First-principles data

At the DFT (LDA) level, monoclinic NbS2Cl2 (C2/m) (-0.8% [100] uniaxial strain) (remark: doubtful) shows an electron effective mass m* of 0.73 mₑ.

At the DFT-PBEsol level, β-antimony(III) oxide ((010) in-plane biaxial strain of -0.5%) shows an electron effective mass m* of 0.51 mₑ.